{"formula": "4H-SiC", "sg": "P63mc", "case": "Be on Si's site next to vanadium (V, which isn't a vacancy) on Si's site, 4H polytype, charge 0, spin 1/2, on the hexagonal site of Si and the quasi-cubic site of Si, about C1 symmetry, nucleus: C with 3 Si at 1.86 Å, with the most spin", "xc": "PBEsol on HSE06 geometries", "isotropic ¹³C hyperfine coupling constant [MHz]": 43.1, "dipolar part of the ¹³C hyperfine interaction, (A∥ − A_iso)/2 [MHz]": 37.1, "∫(ρ↑ − ρ↓) dV over the atom's Voronoi cell [electrons]": 0.405}
{"formula": "diamond (carbon)", "case": "substitutional Nb, charge -1, spin 1, about Td symmetry, nucleus: C with 4 C at 1.54 to 1.56 Å, 2.96 Å from the atom with the most spin, mean of 12 alike", "xc": "HSE06", "isotropic ¹³C hyperfine coupling constant [MHz]": 1.35, "dipolar part of the ¹³C hyperfine interaction, (A∥ − A_iso)/2 [MHz]": 0.59, "∫(ρ↑ − ρ↓) dV over the atom's Voronoi cell [electrons]": 0.007, "PAW-sphere p spin population of the atom [electrons]": -0.001}